Q: What does HSE06 + Boltzmann transport with a constant mean free path give for ThSi2-type barium digermanide (I4$_{1}$/amd, no. 141) (r2SCAN structure) (remark: the same calculation in r2SCAN missed its lab check)?
A: The low-field Hall coefficient R$_{0}$ for H ∥ a at T = 295 K is 2.50 ×10⁻¹⁰ m³/C, the ordinary weak-field Hall coefficient at 295 K with the field along the c axis (negative for electron-like carriers) is 7.67 ×10⁻¹⁰ m³/C and the ordinary ⟨R$_{H}$⟩ (295 K, B → 0, orientation average) is 4.22 ×10⁻¹⁰ m³/C.

Q: What does r²SCAN give for wurtzite Al$_{0.75}$Sc$_{0.25}$N containing 2.08 at.% gadolinium relative to total cations (stress-free, one quasi-random Al35Sc12GdN48 cell, lowest unconstrained path found for polarization reversal in 48 formula units) (remark: not checked against measurements)?
A: The energy barrier for polarization reversal is 72.5 meV per formula unit.

Q: What does r2SCAN+rVV10 give for AlMeCl2 adsorbed on α-cristobalite SiO2(101) with 4.9 single silanols per nm² (coverage 0.61 per nm², intact)?
A: The slab deformation energy is 0.44 eV, the E$_{def}$(adsorbate) is 0.38 eV, the adsorbate-surface interaction energy E$_{int}$ at the adsorbed geometry is -2.44 eV and the ΔE$_{c}$,nl on adsorption (nonlocal dispersion term) is -0.24 eV.

Task: estimate the r²SCAN result for a Zn atom (bonded to 5 O at 2.00 to 2.43 Å) in amorphous phase of InGaZnO$_{4}$ (270 K/ps quench) (defect-free, quenched sample 6) (remark: such values missed their lab check; a learned potential made the glass).
Answer: electric quadrupole interaction constant C_Q(⁶⁷Zn) 21.2 MHz and EFG tensor asymmetry 0.80

Q: What does B2GP-PLYP-D3(BJ)//ωB97X-D3(BJ) give for electron-impact ion-pair formation from gas-phase Ir(PF$_{3}$) giving Ir⁺ + PF$_{3}$⁻ (remark: not checked against measurements; a ground state's spin is unsure)?
A: The thermochemical threshold at 0 K is 11.94 eV.

Task: estimate the TASK on r2SCAN geometries result for N-doped Si$_{3}$Ge (P-4m2, 6.25% of Ge sites substituted, 7.5×10²⁰ cm⁻³) (ordered alloy, periodic array of neutral dopants, at the undoped r2SCAN lattice, site symmetry m, no spin-orbit coupling) (remark: not checked against measurements; another form is close in energy, and other methods may prefer it; other states lie between the host-like edges).
Answer: calculated bandgap shift upon doping, measured between the host-like band edges 0.060 eV

Q: What does transition-state theory on r2SCAN+rVV10 give for the reaction RuO4 → RuO3* + O* at a full inhibitor layer of hexafluoroacetylacetone (enol) (bound by Hhfac → C5HO2F6* + ½ H2; 2.5 per nm²) on clean (0001) facet of Ru (1.57 nm² cell, gas at 10 Pa) (remark: not checked against measurements; from a constrained structure, not a true saddle; other bonds change too; the rate leaves out the wait in a deeper state, so may be far too fast; the top may be a constrained point on the way into the layer; with estimated vibrations)?
A: The log10(r$_{net}$ / s⁻¹) per site at 150 °C, competing reactions neglected is -3.1, the log10(r$_{net}$ / s⁻¹) per site at 250 °C, competing reactions neglected is -2.4 and the log10(r$_{net}$ / s⁻¹) per site at 350 °C, competing reactions neglected is -1.9.

Q: What does RPBE//rev-vdW-DF2 give for CNH* on Si-terminated Mo$_{3}$Si(110) (remark: the same calculation in rev-vdW-DF2 missed its lab check)?
A: The formation energy taking CH$_{4}$(g), NH$_{3}$(g) and H$_{2}$(g) as reference states is 2.52 eV.

Q: What does GGA-PBEsol give for ZrAu3 (Pmmn) (with the a axis shorter than b) (remark: not checked against measurements)?
A: The G/A (ballistic) across (001) is 0.393 ×10¹⁵ S/m², the G/A (ballistic) across (100) is 0.476 ×10¹⁵ S/m², the G/A (ballistic) across (010) is 0.717 ×10¹⁵ S/m², the G/A (ballistic) across (110) is 0.551 ×10¹⁵ S/m², the G/A (ballistic) across (101) is 0.468 ×10¹⁵ S/m² and the G/A (ballistic) across (011) is 0.563 ×10¹⁵ S/m².

Task: estimate the HSE result for Pt replacing Zn in wurtzite zinc monoxide (P6$_{3}$mc, no. 186) (charge +1, spin 1/2, about Cs symmetry, nucleus: O with 4 Zn at 1.97 to 1.98 Å, 5.2 Å from the atom with the most spin, mean of 2 alike).
Answer: quadrupolar coupling constant χ of oxygen-17 0.15 MHz, asymmetry parameter of the electric-field-gradient (EFG) tensor 0.69, Voronoi atomic spin population ρ 0.006 electrons and net p-electron spin within the atom's projector augmented-wave sphere 0.005 electrons

Q: What does harmonic transition-state theory on optB88-vdW//rev-vdW-DF2 give for H$_{2}$O* + O* → 2 OH* on the Co/Si-terminated CoSi(100) surface (remark: the same calculation in rev-vdW-DF2 missed its lab check on barriers)?
A: The log10 k$_{b}$ (s⁻¹ per site, unit coverages) at 300 °C is 8.0.

Q: What does PBE0-D3(BJ)//ωB97X-D3(BJ) give for the polar dissociation of an isolated WSF$_{2}$ molecule to WSF⁺ and F⁻ by electron impact (remark: not checked against measurements)?
A: The thermochemical threshold at 0 K is 11.11 eV.